DFT-PBE predicts that Ge5HfN8 [Pm] has an average electron effective mass of 0.25 mₑ.

DFT (r2SCAN) predicts that δ-MgB2H8 (-1% (100) biaxial strain) (remark: doubtful) has a hole conductivity effective mass (directional harmonic mean) of 1.998 mₑ.

DFT-PBEsol gives a 2D form of plumbous oxide (at the lattice parameters of SnO) a conduction band minimum below the vacuum level of 1.87 eV.

DFT (LDA) gives TiTaCN [R3m] a V/N of 10.1 Å³ per atom.

GW (G₀W₀@PBE) predicts that Mg4S2SeTe [P3m1] has a computed bandgap of 2.62 eV.

DFT-PBEsol predicts that HfTiO4 [P-4m2] (at 5 GPa) has a cell length a of 3.446 angstrom, a c lattice constant of 5.046 angstrom, a theoretical density of 8.045 g/cm3, a nearest-neighbor distance averaged over all atoms of 1.974 angstrom and a mean distance between the titanium site and the 4 closest atoms of 1.950 angstrom. As measured, HfTiO4 (Pbcn) at ambient pressure has a density of 7.21 g/cm³.

DFT-PBEsol predicts that TaPb2FeO6 [Fm-3m] (remark: not the ground state) has a lowest q = 0 optical phonon frequency ν_opt (minus sign if imaginary) of -101.6 1/cm.

DFT-PBE predicts that MgAgAs-type NiErSb has a magnetic moment per atom of 0.93 μB/atom.